Calculated properties

formula & symmetry & system & functional & remark & result \\
\hline
CaSc$_{2}$O$_{4}$ & Fd$\bar{3}$m, #227 & native Sc interstitial & r2SCAN with HSE06 band edges & further charges may be stable & emission width at 300 K (hole capture at charge +2) 0.64 eV \\
Ba$_{3}$B$_{6}$O$_{11}$F$_{2}$(1 0 0) slab & P2$_{1}$, #4 & O termination above 2 Ba, from the bulk band edges & r²SCAN & - & ionization energy 5.08 eV \\
orthorhombic YF$_{3}$ & - & Cu hopping between interstitial positions, q = +2, unpaired electrons: 1 & RPA+ on r2SCAN's orbitals & this method missed its lab check & migration barrier (along [0 1 0]) 1.82 eV \\
La$_{2}$Ag$_{3}$InGa$_{4}$(0 0 1) slab & P$\bar{4}$m2, #115 & a half layer of La termination above Ga & r²SCAN & - & work function 2.74 eV \\
MgCdGe$_{2}$As$_{4}$ & I$\bar{4}$, #82 & - & r2SCAN+rVV10 & - & calculated least direct gap 0.78 eV \\
AgMoO2(PO4) & P21/c & S on O's site, site 4e at 0.04 0.16 0.76, in the growth that favours it most & r2SCAN with HSE06 band edges & - & formation energy with Fermi level in mid gap 1.32 eV \\
In$_{3}$AlN$_{4}$(0 1 0) slab & Cm, #8 & In$_{3}$AlN$_{4}$ termination above In$_{3}$AlN$_{4}$ & r²SCAN & - & tensile surface stress averaged over directions -0.3 N/m \\
ScPdPtGa(1 0 0) slab & F$\bar{4}$3m, #216 & a half layer of PdPt termination above ScGa & r²SCAN & - & mean surface energy 1.61 J/m²; mean tensile surface stress averaged over directions 1.5 N/m \\
BaS3 & P-421m & (100) surface, ending in S over BaS, from the bulk band edges & r2SCAN+rVV10 & - & electron affinity 3.76 eV \\
HoIr$_{2}$Si$_{2}$(1 0 1) slab & P4/nmm, #129 & a half layer of Ho termination above IrSi & r²SCAN & - & tensile surface stress averaged over directions 2.3 N/m \\
Sr$_{6}$Mg$_{7}$H$_{26}$(0 0 1) slab & C2/m, #12 & 2 H termination above 2 Mg, from the bulk band edges & r²SCAN & - & ionization energy 5.45 eV \\
cubic Sc$_{2}$O$_{3}$ & - & Ru interstitial & HSE06 & further charges may be stable & transition level above valence band (+1/0) 4.64 eV; transition level below conduction band (+1/0) 1.08 eV \\
Ca$_{5}$ZnO$_{6}$ & C2/m, #12 & substitutional N on the O site, site 8j at 0.24 0.34 0.75 & r2SCAN with HSE06 band edges & further charges may be stable & zero phonon line (electron capture at charge 0) 2.94 eV; relaxation energy (electron capture at charge 0) 1.05 eV; mean phonon energy (electron capture at charge 0) 52 meV; lower bound on the Huang Rhys factor (electron capture at charge 0) 20.4; classical barrier to nonradiative capture (electron capture at charge 0) 0.85 eV; emission peak if radiative (electron capture at charge 0) 1.89 eV \\
CaGeO3 perovskite & Pnma & interstitial H, in the growth that favours it most & r2SCAN with HSE06 band edges & - & formation energy with Fermi level in mid gap 0.56 eV \\
Rb$_{2}$Li$_{14}$Pb$_{3}$O$_{14}$ & Immm, #71 & substitutional Mg on the Li site, site 4g at 0 0.34 0, in the growth that favours it most & r2SCAN with HSE06 band edges & further charges may be stable & formation energy with Fermi level in mid gap 0.53 eV \\
rock-salt MgO & - & B–H complex ($\mathrm{B_{Mg}}$–$\mathrm{H_{i}}$) & r²SCAN & - & metastable transition level above valence band (+2/+1) 3.46 eV; metastable transition level above valence band (+1/0) 1.47 eV \\